| compound | space group | system | lab value | method | result |
|---|---|---|---|---|---|
| Ca$_{2}$Ni$_{3}$CuSi$_{2}$ (calcium nickel copper silicide) | P3m1 | - | - | WC | density of states within about 0.4 eV of the Fermi energy 0.506 states/eV per atom |
| zinc-blende cobalt mononitride | - | - | - | rSCAN | density of states within about 0.4 eV of the Fermi energy 0.718 states/eV per atom |
| Zr2Ir4SnSi | C2/m | 2 + 2 superlattice | - | vdW-DF-cx | density of states within about 0.4 eV of the Fermi energy 0.547 states/eV per atom |
| Ga2PSb | C2/m | - | - | HSE06 hybrid DFT | density of states within about 0.4 eV of the Fermi energy 0.341 states/eV per atom |
| TiCoB$_{3}$ (titanium cobalt boride) | Cmcm | - | - | HISS | density of states within about 0.4 eV of the Fermi energy 0.126 states/eV per atom |
| Ta5Nb5Ru2 | P2/m | 1 + 1 superlattice | - | SCAN+rVV10 | density of states within about 0.4 eV of the Fermi energy 0.712 states/eV per atom |
| TiCoRhSi (titanium cobalt rhodium silicide) | Cmme | 1 + 1 superlattice | - | vdW-DF-cx | density of states within about 0.4 eV of the Fermi energy 0.622 states/eV per atom; spin polarization near the Fermi level 4.39 %; maximum atom-resolved spin moment 0.116 μB |
| MoWBC2 | Pmm2 | 2 + 2 superlattice | - | DFT (PBEsol) | density of states within about 0.4 eV of the Fermi energy 0.437 states/eV per atom |
| Mo-Mg compound Mo$_{3}$Mg | Pm$\bar{3}$n | - | - | HSE06 hybrid DFT | density of states within about 0.4 eV of the Fermi energy 0.660 states/eV per atom |
| hcp silver | - | - | Ag (fcc, Fm-3m): shear modulus = 30 GPa, Young's modulus = 76 GPa | DFT-LDA | density of states within about 0.4 eV of the Fermi energy 0.282 states/eV per atom; Voigt–Reuss–Hill shear modulus 38.29 GPa; Young's modulus E in the Hill approximation 104.7 GPa; c$_{11}$ 186.5 GPa; c$_{12}$ 116.3 GPa; c$_{13}$ 87.35 GPa |
| Nb-Mo-Ru compound NbMo$_{2}$Ru$_{3}$ | P$\bar{6}$m2 | - | - | DFT (PBEsol) | density of states within about 0.4 eV of the Fermi energy 0.997 states/eV per atom |
| Nb2Pd3Pt3 | Pmmm | 1 + 1 superlattice | - | HSE06 hybrid DFT | density of states within about 0.4 eV of the Fermi energy 0.341 states/eV per atom |
| Ta$_{3}$Ti$_{3}$Ge$_{2}$ (tantalum titanium germanide) | R32 | 1 + 1 superlattice | - | rSCAN | density of states within about 0.4 eV of the Fermi energy 1.164 states/eV per atom |
| 2H-AuAlO$_{2}$ | P6$_{3}$/mmc | - | - | DFT-LDA | density of states within about 0.4 eV of the Fermi energy 0.292 states/eV per atom |
| Y2Si3Ge3 | Amm2 | 1 + 1 superlattice | - | HSE06 hybrid DFT | density of states within about 0.4 eV of the Fermi energy 0.273 states/eV per atom |
| Hf-Ni-Cu-Al compound Hf$_{2}$NiCu$_{3}$Al$_{2}$ | P3m1 | - | - | optB86b-vdW | density of states within about 0.4 eV of the Fermi energy 0.443 states/eV per atom |
| In$_{2}$AlGaN$_{3}$As | P3m1 | 1 + 1 superlattice | - | MS2 | density of states within about 0.4 eV of the Fermi energy 0.073 states/eV per atom |
| UNi4Sn | F-43m | - | - | DFT (PBEsol) | density of states within about 0.4 eV of the Fermi energy 1.877 states/eV per atom |
| zinc germanium phosphide | R3m | - | - | r²SCAN+D3(BJ) | density of states within about 0.4 eV of the Fermi energy 0.108 states/eV per atom |
| Ti-Pd-Ni-Al compound TiPdNiAl | F$\bar{4}$3m | - | - | r²SCAN+rVV10 | density of states within about 0.4 eV of the Fermi energy 0.732 states/eV per atom |
| Hf$_{4}$ZrTiN$_{2}$ (hafnium zirconium titanium nitride) | Cmmm | 2 + 2 superlattice | - | r²SCAN+SOC | density of states within about 0.4 eV of the Fermi energy 0.556 states/eV per atom |
| W-Cr-Ni compound WCrNi | Imma | - | - | SCAN | density of states within about 0.4 eV of the Fermi energy 1.059 states/eV per atom |
| Co2CuSn | Amm2 | - | - | DFT-LDA | density of states within about 0.4 eV of the Fermi energy 1.239 states/eV per atom; spin polarization near the Fermi level -29.35 %; maximum atom-resolved spin moment 0.839 μB |
| yttrium dialuminide | Fd$\bar{3}$m | - | - | DFT (PBEsol) | density of states within about 0.4 eV of the Fermi energy 0.540 states/eV per atom |